Task: estimate the harmonic transition-state theory on RPBE//rev-vdW-DF2 result for the decomposition of the OH adsorbate to H and O adatoms on iridium (100).
Answer: log10 of the forward rate constant in s⁻¹ at 200 °C 5.4, log10 of the forward rate constant in s⁻¹ at 300 °C 6.8, log10 of the forward rate constant in s⁻¹ at 400 °C 7.7 and lg(k_rev/s⁻¹) at 300 °C, site-normalised, unit coverages 6.2

Q: What does harmonic transition-state theory on r2SCAN+rVV10//rev-vdW-DF2 give for the RuCl₂(CO)₃* → RuCl(CO)₃* + Cl* step on Al-terminated RuAl(100) at a CH₃CH(CH₂)CH₃ precoverage of 1.9 nm⁻² (1.07 nm² cell) (remark: the same calculation in rev-vdW-DF2 missed its lab check on clean surfaces' barriers; it may split as it lands; no saddle was found on the path; may be too fast, as any rise to the separated fragments isn't counted)?
A: The log10 of the forward rate constant in s⁻¹ at 200 °C is 11.9, the log10 of the forward rate constant in s⁻¹ at 300 °C is 12.2 and the log10 of the forward rate constant in s⁻¹ at 400 °C is 12.4.

Q: What does harmonic transition-state theory on RPBE//rev-vdW-DF2 give for loss of one H atom from adsorbed AlHF₂ to the surface, forming AlF₂* and H*, on Al-terminated Ni₂Al₃(10-11)?
A: The log10 of the forward rate constant in s⁻¹ at 200 °C is 9.5, the log10 of the forward rate constant in s⁻¹ at 300 °C is 10.2, the log10 of the forward rate constant in s⁻¹ at 400 °C is 10.6, the lg(k_rev/s⁻¹) at 300 °C, site-normalised, unit coverages is 10.4 and the base-10 logarithm of the reactive sticking coefficient at 300 °C is 0.0.

Task: estimate the harmonic transition-state theory on optB88-vdW//rev-vdW-DF2 result for CHCCHCHO(a) → CHCCHCO(a) + H(a) on the Rh(100) facet (remark: the same calculation in rev-vdW-DF2 missed its lab check on barriers).
Answer: log10 of the forward rate constant in s⁻¹ at 200 °C 8.0, log10 of the forward rate constant in s⁻¹ at 300 °C 9.0, log10 of the forward rate constant in s⁻¹ at 400 °C 9.8 and lg(k_rev/s⁻¹) at 300 °C, site-normalised, unit coverages 7.3

Task: estimate the harmonic transition-state theory on RPBE//rev-vdW-DF2 result for the reaction Si3H8* → SiH3SiH2* + SiH3* on Ni-terminated δ-Ni2Si(100) (axes b < a < c) precovered with 13.4 Si per nm² (1.05 nm² cell) (remark: the surface itself rearranges; the reactant is unbound in this method, so this means little).
Answer: log10 of the forward rate constant in s⁻¹ at 200 °C 3.4, log10 of the forward rate constant in s⁻¹ at 300 °C 4.9 and log10 of the forward rate constant in s⁻¹ at 400 °C 5.9

Task: estimate the harmonic transition-state theory on r2SCAN+rVV10//rev-vdW-DF2 result for the reaction Ni(dmap)2* → Ni(dmap)* + dmap* on Ni/Si-terminated NiSi(111) precovered with 2.6 Si per nm² (1.54 nm² cell, dmap: 1-dimethylamino-2-propoxide) (remark: the same calculation in rev-vdW-DF2 missed its lab check on clean surfaces' barriers; the path may rise further; only an estimate, as no saddle converged; may be too fast, as any rise to the separated fragments isn't counted).
Answer: log10 of the forward rate constant in s⁻¹ at 200 °C 11.4, log10 of the forward rate constant in s⁻¹ at 300 °C 11.6, log10 of the forward rate constant in s⁻¹ at 400 °C 11.7 and base-10 logarithm of the reactive sticking coefficient at 300 °C 0.0

Task: estimate the harmonic transition-state theory on optB88-vdW//rev-vdW-DF2 result for the reaction Ru(acac)2(CO)2* → Ru(acac)(CO)2* + acac* on Ru(10-15) precovered with 5.9 CO per nm² (1.69 nm² cell, acac: acetylacetonate) (remark: the same calculation in rev-vdW-DF2 missed its lab check on clean surfaces' barriers; DFT didn't follow the whole path; may be too fast, as any rise to the separated fragments isn't counted).
Answer: log10 of the forward rate constant in s⁻¹ at 200 °C 2.8, log10 of the forward rate constant in s⁻¹ at 300 °C 4.9 and log10 of the forward rate constant in s⁻¹ at 400 °C 6.4

Task: estimate the harmonic transition-state theory on r2SCAN+rVV10//rev-vdW-DF2 result for the reaction chd* → cyclo[CH2CHCHCHCHCH]* + H* on Mo(110) precovered with 8.0 Cl per nm² (1.12 nm² cell, chd: 1,3-cyclohexadiene) (remark: the same calculation in rev-vdW-DF2 missed its lab check on clean surfaces' barriers; the barrier may be too low, as DFT didn't follow the whole path; may be too fast, as any rise to the separated fragments isn't counted).
Answer: log10 of the forward rate constant in s⁻¹ at 200 °C 0.0, log10 of the forward rate constant in s⁻¹ at 300 °C 2.1, log10 of the forward rate constant in s⁻¹ at 400 °C 3.6 and log10 of the reactive sticking probability at 300 °C, assuming no blocking by the layer -10.3